reaction Ru(C6H6)(chd)* → Ru(cyclo[CCHCHCHCHCH])(chd)* + H* on Ru(0001) precovered with 2.5 CN per nm², 1.59 nm² cell, chd: 1,3-cyclohexadiene
functional: optB88-vdW//rev-vdW-DF2
remark: this method puts whole depositions too far uphill
energy change of the surface reaction, each species adsorbed on its own: -2.73 eV